Simulation summary

Within optPBE-vdW, As1 In6 N1 P4 [P3m1, No. 156] (2 GPa) is found to have a lowest optical phonon frequency at Γ (imaginary shown as negative) of 29.86 cm^-1.